We ran r2SCAN-D4//ωB97X-D3(BJ) on the gas-phase reaction between CrO2Cl2 and NH3 yielding the addition product Cr(NH2O)(OH)Cl2 (remark: not checked against measurements; part of the path wasn't followed, so the barrier may be higher) and found that its relative enthalpy of the triplet transition state for step 1 of 2 at 298 K (separated reactants = 0) is 114.6 kJ/mol.
We ran PW6B95-D3(BJ)//ωB97X-D3(BJ) (ωB97X-V for some structures) on the oxidative addition reaction Ru(C6H6) + CH4 → RuH(C6H6)(CH3) in the gas phase (remark: the same calculation in ωB97M-V missed its lab check on activation energies; spin-contaminated; a lower saddle may exist; a far lower saddle may exist) and found that its enthalpy change at 298 K from the separated reactants to the singlet activated complex of step 2 of 2 is 20.9 kJ/mol.
When the oxidative addition reaction W(CO)5 + HBr → WHBr(CO)5 in the gas phase is calculated with CCSD(T)//ωB97X-D3(BJ) (remark: the same calculation in ωB97M-V missed its lab check on activation energies; part of the path wasn't followed, so the barrier may be higher; its basis overbinds saddles with such heavy atoms, so the barrier is probably too low), the enthalpy change at 298 K from the separated reactants to the singlet activated complex of step 1 of 2 is -63.7 kJ/mol.
When the gas-phase silylation Rh(hfac)(CO)2 + SiH2Cl2 → Rh(SiHCl2)(CO)2 + Hhfac (Hhfac: hexafluoroacetylacetone (enol), hfac: hexafluoroacetylacetonate) is calculated with PW6B95-D3(BJ)//ωB97X-D3(BJ) (remark: not checked against measurements), the enthalpy change at 298 K from the separated reactants to the singlet activated complex of step 1 of 2 is 51.2 kJ/mol.
When the homogeneous gas-phase protolytic reaction between RhF6 and CH3CH2OH producing Rh(CH3CH2O)F5 and HF is calculated with r2SCAN-D4//ωB97X-D3(BJ) (remark: the same calculation in ωB97M-V missed its lab check on activation energies; spin-contaminated), the transition-state enthalpy (298 K, doublet, step 2 of 2) relative to infinitely separated reactants is 98.4 kJ/mol.
We ran PW6B95-D3(BJ)//ωB97X-D3(BJ) on the homogeneous gas reaction CuI + SiF2 → Cu(SiF2I) (bond insertion) (remark: the same calculation in ωB97M-V missed its lab check on activation energies; part of the path wasn't followed, so the barrier may be higher) and found that its relative enthalpy ΔH of the singlet TS at 298 K (separated reactants as zero) is -90.8 kJ/mol.
When the gas-phase ligand-exchange reaction SnCl4 + BBr3 → SnBrCl3 + BBr2Cl is calculated with ωB97M-V//ωB97X-D3(BJ) (remark: not checked against measurements; part of the path wasn't followed, so the barrier may be higher), the relative enthalpy ΔH of the singlet TS at 298 K (separated reactants as zero) is 44.4 kJ/mol.
We ran PBE0-D3(BJ)//ωB97X-D3(BJ) on the gas-phase addition VOCl3 + BCl3 → V(BCl2O)Cl4 (remark: not checked against measurements) and found that its enthalpy change at 298 K from the separated reactants to the singlet activated complex of step 2 of 2 is 44.4 kJ/mol.
We ran PW6B95-D3(BJ)//ωB97X-D3(BJ) on the gas-phase ligand exchange MoO2I2 + Al(N(CH3)2)3 → MoO2(N(CH3)2)I + Al(N(CH3)2)2I (remark: not checked against measurements) and found that its enthalpy change at 298 K from the separated reactants to the singlet activated complex of step 2 of 2 is -110.0 kJ/mol.
We ran PBE0-D3(BJ)//ωB97X-D3(BJ) on the gas-phase addition Ta((CH3)3CN)(N(CH3)2)3 + BCl3 → Ta(BCl2NC(CH3)3)(N(CH3)2)3Cl (remark: not checked against measurements; a lower saddle may exist) and found that its enthalpy change at 298 K from the separated reactants to the singlet activated complex of step 1 of 2 is -7.1 kJ/mol.
When the gas-phase oxidative addition Ru(chd)(CO)2 + PH3 → RuH(PH2)(chd)(CO)2 (chd: 1,3-cyclohexadiene) is calculated with ωB97M-V//ωB97X-D3(BJ) (remark: this method missed its lab check on activation energies), the enthalpy change at 298 K from the separated reactants to the singlet activated complex of step 2 of 2 is -57.1 kJ/mol.
When the gas-phase reaction Mo(N(CH3)2)4 + cyclo[OSiH2OSiH2] → Mo(OSiH2OSiH2N(CH3)2)(N(CH3)2)3 (second reactant: a molecular model of a siloxane ring of two Si; surface modeled: silica) is calculated with r2SCAN-D4//ωB97X-D3(BJ) (remark: not checked against measurements; part of the path wasn't followed, so the barrier may be higher), the enthalpy change at 298 K from the separated reactants to the singlet activated complex of step 2 of 2 is -60.7 kJ/mol.
We ran r2SCAN-D4//ωB97X-D3(BJ) on the gas-phase reaction between WO2Cl2 and HCOOH yielding the addition product WO(HCOO)(OH)Cl2 (remark: not checked against measurements; part of the path wasn't followed, so the barrier may be higher) and found that its enthalpy change at 298 K from the separated reactants to the singlet activated complex of step 2 of 2 is -43.3 kJ/mol.
We ran PBE0-D3(BJ)//ωB97X-D3(BJ) on the gas-phase ligand exchange Sc(Me-amd)Cp2 + SiH3N(CH3)2 → Sc(N(CH3)2)Cp2 + SiH3N(C(CH3)(NCH3))(CH3) (Me-amd: N,N'-dimethylacetamidinate) (remark: not checked against measurements) and found that its enthalpy change at 298 K from the separated reactants to the singlet activated complex of step 1 of 2 is 43.1 kJ/mol.
We ran CCSD(T)//ωB97X-D3(BJ) on the oxidative addition reaction RhCl(CO) + SiHCl3 → RhH(SiCl3)Cl(CO) in the gas phase (remark: the same calculation in ωB97M-V missed its lab check on activation energies; its basis overbinds saddles with such heavy atoms, so the barrier is probably too low) and found that its relative enthalpy of the triplet transition state for step 2 of 2 at 298 K (separated reactants = 0) is 48.1 kJ/mol.
We ran PBE0-D3(BJ)//ωB97X-D3(BJ) (ωB97X-V for some structures) on the gas-phase ligand exchange MoO2(acac)2 + BH3 → MoH(O)2(acac) + BH2OC(CH3)(CHC(CH3)(O)) (acac: acetylacetonate) (remark: not checked against measurements) and found that its enthalpy change at 298 K from the separated reactants to the singlet activated complex of step 1 of 2 is -28.4 kJ/mol.
When the gas-phase ligand exchange Mo(CH2CHCH2)Cp(CO)2 + AlH(CH3)2 → MoHCp(CO)2 + Al(CH2CHCH2)(CH3)2 is calculated with PW6B95-D3(BJ)//ωB97X-D3(BJ) (remark: not checked against measurements), the enthalpy change at 298 K from the separated reactants to the singlet activated complex of step 1 of 2 is 58.2 kJ/mol.
We ran ωB97M-V//ωB97X-D3(BJ) on the gas-phase ligand exchange BBr3 + Al(N(CH3)2)3 → BBr2N(CH3)2 + Al(N(CH3)2)2Br (remark: not checked against measurements) and found that its enthalpy change at 298 K from the separated reactants to the singlet activated complex of step 2 of 2 is -186.2 kJ/mol.
We ran ωB97M-V//ωB97X-D3(BJ) on the gas-phase ligand exchange WO2Cl2 + In(CH3)3 → WO2(CH3)Cl + In(CH3)2Cl (remark: not checked against measurements; DFT didn't confirm the whole path; a lower saddle may exist; part of the path wasn't followed, so the barrier may be higher) and found that its relative enthalpy ΔH of the singlet TS at 298 K (separated reactants as zero) is -12.9 kJ/mol.
We ran PBE0-D3(BJ)//ωB97X-D3(BJ) on the gas-phase ligand-exchange reaction ReF6 + BH3 → ReHF5 + BH2F (remark: not checked against measurements; strong spin-orbit coupling is left out) and found that its transition-state enthalpy (298 K, doublet, step 2 of 2) relative to infinitely separated reactants is -39.7 kJ/mol.
When the gas-phase ligand-exchange reaction PtCl2(CO)2 + GeH4 → PtHCl(CO)2 + GeH3Cl is calculated with PBE0-D3(BJ)//ωB97X-D3(BJ) (remark: not checked against measurements), the enthalpy change at 298 K from the separated reactants to the singlet activated complex of step 1 of 2 is 95.9 kJ/mol.
We ran ωB97M-V//ωB97X-D3(BJ) on the gas-phase reaction Ru(C2H5)Cp(CO)2 + Si(NH2)(OSiH3)3 → Ru(NHSi(OSiH3)3)Cp(CO)2 + C2H6 (second reactant: a molecular model of an amino group on oxide; surface modeled: silicon oxynitride) (remark: not checked against measurements) and found that its enthalpy change at 298 K from the separated reactants to the singlet activated complex of step 2 of 3 is 78.9 kJ/mol.
When the gas-phase silylation Ir(acac)(COD) + SiHCl3 → Ir(SiCl3)(COD) + Hacac (Hacac: acetylacetone (enol), acac: acetylacetonate, cod: 1,5-cyclooctadiene) is calculated with PBE0-D3(BJ)//ωB97X-D3(BJ) (remark: not checked against measurements), the enthalpy change at 298 K from the separated reactants to the singlet activated complex of step 1 of 2 is 12.8 kJ/mol.
We ran r2SCAN-D4//ωB97X-D3(BJ) on gas-phase ligand exchange between Cu(acac)2 and Al(C2H5)3 to give Cu(C2H5)(acac) and Al(C2H5)2(acac) (acac: acetylacetonate) (remark: not checked against measurements; a far lower saddle may exist) and found that its transition-state enthalpy (298 K, doublet, step 1 of 2) relative to infinitely separated reactants is -23.7 kJ/mol.
When the gas-phase ligand exchange Ti(CH3)Br3 + Al(CH3)3 → Ti(CH3)2Br2 + Al(CH3)2Br is calculated with ωB97M-V//ωB97X-D3(BJ) (remark: not checked against measurements; a lower saddle may exist), the enthalpy change at 298 K from the separated reactants to the singlet activated complex of step 2 of 2 is -9.9 kJ/mol.
When the gas-phase addition MoO2(acac)2 + BCl3 → MoO(BCl2O)(acac)2Cl (acac: acetylacetonate) is calculated with PBE0-D3(BJ)//ωB97X-D3(BJ) (remark: not checked against measurements), the enthalpy change at 298 K from the separated reactants to the singlet activated complex of step 1 of 2 is -11.8 kJ/mol.
We ran PBE0-D3(BJ)//ωB97X-D3(BJ) on the gas-phase ligand-exchange reaction HfI4 + BCl3 → HfClI3 + BCl2I (remark: not checked against measurements) and found that its enthalpy change at 298 K from the separated reactants to the singlet activated complex of step 2 of 2 is 21.2 kJ/mol.
When the gas-phase ligand exchange Hf(N(CH3)2)4 + SiH2Cl2 → Hf(N(CH3)2)3Cl + SiH2ClN(CH3)2 is calculated with PBE0-D3(BJ)//ωB97X-D3(BJ) (remark: not checked against measurements; a far lower saddle may exist), the enthalpy change at 298 K from the separated reactants to the singlet activated complex of step 2 of 2 is -48.4 kJ/mol.
We ran ωB97M-V//ωB97X-D3(BJ) on the gas-phase ligand-exchange reaction TaCl5 + Ga(CH3)3 → Ta(CH3)Cl4 + Ga(CH3)2Cl (remark: not checked against measurements) and found that its enthalpy change at 298 K from the separated reactants to the singlet activated complex of step 1 of 2 is -21.3 kJ/mol.
We ran ωB97M-V//ωB97X-D3(BJ) (ωB97X-V for some structures) on the gas-phase oxygen transfer Ru(cymene) + N2O → RuO(cymene) + N2 (cymene: p-cymene) (remark: this method missed its lab check on activation energies; a far lower saddle may exist) and found that its relative enthalpy of the triplet transition state for step 1 of 2 at 298 K (separated reactants = 0) is -16.4 kJ/mol.
We ran CCSD(T)//ωB97X-D3(BJ) on the oxidative addition reaction Rh(CH2CHCH2)(CO)2 + GeH4 → RhH(CH2CHCH2)(GeH3)(CO)2 in the gas phase (remark: the same calculation in ωB97M-V missed its lab check on activation energies; part of the path wasn't followed, so the barrier may be higher; its basis overbinds saddles with such heavy atoms, so the barrier is probably too low) and found that its relative enthalpy ΔH of the singlet TS at 298 K (separated reactants as zero) is 0.1 kJ/mol.
When the gas-phase ligand exchange Rh(MeCp)(chd) + Al(CH3)3 → Rh(CH3)(chd) + Al(MeCp)(CH3)2 (chd: 1,3-cyclohexadiene) is calculated with r2SCAN-D4//ωB97X-D3(BJ) (remark: not checked against measurements), the enthalpy change at 298 K from the separated reactants to the singlet activated complex of step 1 of 2 is 50.2 kJ/mol.